a-InGaZnO4 (cooling rate 3 K/ps), O atom (neighbours Ga at 1.83 Å (which has 4 O), Zn at 1.93 Å (5 O), In at 2.05 Å (5 O)), defect-free, quenched sample 3, 1 eV broadening, energy scale calibrated to ZnO's measured peak by r²SCAN with half a core hole (remark: not checked against measurements; a learned potential made the glass) => O K-edge XANES peak height (absolute cross section, peak 1 of 3) 1.36 Mb, O K-edge XANES peak height (absolute cross section, 2nd of 3 peaks) 0.53 Mb, O K-edge absorption cross section at the 3rd of 3 peaks 0.41 Mb